| crystal | space group | system | functional | remark | result | expt. |
|---|---|---|---|---|---|---|
| CaAs2O6 | P-31m | point defect Si_As, 1 in 6 | r²SCAN | - | unit-cell parameter a 4.826 Å; lattice parameter c 5.093 Å; average nearest-neighbor distance at the 6-coordinate dopant site 1.784 Å; relative change in volume per atom -1.187 % | - |
| SnGe4Si | P1 | - | GGA-PBEsol | - | unit-cell parameter a 6.677 Å; lattice constant b 7.052 Å; lattice parameter c 7.056 Å | - |
| nitratine (sodium nitrate) | R-3c | point defect Ge_N, 1 in 6 | GGA-PBEsol | - | ΔE_sub 0.2 eV | - |
| In2Sc4AlN7 | Imm2 | - | GGA-PBE | - | crystallographic density Dx 5.470 g cm⁻³; average nearest-neighbor distance ⟨dNN⟩ 2.212 Å; unit-cell parameter a 3.192 Å; lattice constant b 4.565 Å; lattice parameter c 22.27 Å; mean In–neighbor distance (6 nearest neighbors) 2.290 Å | - |
| SnGeSi4 | Imm2 | (010) surface, 8.1 Å film, hydrogen-capped | GGA-PBE | - | ionization potential 4.5 eV | - |
| W2Mo3S3Se7 | Cm | point defect S_Mo× (next to 6 Se), 30-atom cell, from the pure elements | optB88-vdW | doubtful: it includes the strain energy of another functional's geometry | defect formation energy 4.8 eV | - |
| zinc-blende InP | F-43m | - | GGA-PBEsol | - | unit-cell parameter a 5.879 Å; crystallographic density Dx 4.765 g cm⁻³; average nearest-neighbor distance ⟨dNN⟩ 2.546 Å; mean In–neighbor distance (4 nearest neighbors) 2.546 Å | a = 5.869 Å (cubic), density 4.787 g/cm³ (300 K) |
| InGa2AlO6 | R3 | neutral Ga-on-In antisite, 40-atom cell, from the pure elements | PET-OMat-S (machine-learned potential) | - | defect formation energy -0.6 eV | - |
| MnSnCl6 | R3 | - | GGA-PBE | - | average electron effective mass 1.21 m_e | - |
| MnHgSSe(11-20) | P3m1 | 6.2 Å film | GGA-PBEsol | - | average nearest-neighbor distance ⟨dNN⟩ 2.387 Å; separation of the film's two opposite outermost atomic planes 4.379 Å; smallest interatomic separation 2.289 Å | - |
| Au3In | Pmmn | (100) surface, 9.4 Å film | GGA-PBEsol | - | vacuum work function 4.9 eV | - |
| SnSiGe2 | Cm | - | r²SCAN | - | V/N 25 Å^3/atom | - |
| NbSSe | R3m | sheet, 3 layers | PBE+D3(BJ) | - | average nearest-neighbor distance ⟨dNN⟩ 2.506 Å; distance between the outermost atomic planes 15.36 Å; average interlayer spacing 6.058 Å | - |
| LuReNiAl | F-43m | neutral Al vacancy, 32-atom cell, from the pure elements | GGA-PBEsol | - | defect formation energy 4.8 eV | - |
| WMoTe4 | Pmmn | two-dimensional crystal, 2 layers | optB88-vdW | - | calculated band gap 0.9 eV | - |
| 4H-silicon carbide(10-10) | - | 5.3 Å film, hydrogen-capped | HSE | - | calculated band gap 4.2 eV | bulk SiC (4H, P63mc): band gap 3.2 eV (indirect) |
| Ag2Ga2S3Te | P1 | - | GGA-PBE | - | V/N 24 Å^3/atom | - |
| Ti3VO8 | Cmmm | - | LAK | doubtful | N(E) within ~0.4 eV of EF 0.108 states/eV per atom; spin polarization around the Fermi energy 97.68 % | - |
| orthorhombic germanium monosulfide | - | point defect Br_S, under +1.2% of biaxial strain in the (100) plane, 25% Br | rev-vdW-DF2 | - | unit-cell parameter a 10.90 Å; lattice constant b 3.732 Å; lattice parameter c 4.334 Å; average nearest-neighbor distance at the 3-coordinate dopant site 2.861 Å; relative change in volume per atom 3.235 % | - |
| TiMoN2(11-20) | P-6m2 | 5.8 Å film | GGA-PBE | - | N(E) within ~0.2 eV of EF 0.866 states/eV per atom | - |
| CoCu3 | Fm-3m | - | r²SCAN | doubtful: it includes the strain energy of another functional's geometry | E_form 0.2 eV atom⁻¹ | - |
| La2IrAgSb2 | R3m | - | GGA-PBE | - | V/N 28 Å^3/atom | - |
| Cd2MgZnTe4 | I-4 | - | GGA-PBE | - | directionally averaged hole effective mass (harmonic mean) 0.222 m_e; shear modulus (VRH average) 14.79 GPa; isotropic Young's modulus in the Voigt–Reuss–Hill (VRH) scheme 39.14 GPa; ω_max(Γ) of the simulation cell 244.5 cm^-1; mixing energy relative to CdZnTe2 and CdMgTe2 in the I-42d structure 3.221 meV per atom; isotropic Poisson ratio (VRH) 0.323 | - |
| hafnium titanate(010) | P21212 | 5.1 Å film | GGA-PBEsol | - | EA 3.8 eV | - |